{"compound": "Co2PdNi2", "system": "(10-11) film, about 9 Å thick (on the ordered crystal's own axes), with Cu for the outermost Pd", "method": "AM05", "density of states within about 0.2 eV of the Fermi level [states/eV per atom]": 1.286, "spin polarisation near the Fermi level [%]": -72.65, "largest spin moment on one atom [μB]": 1.905}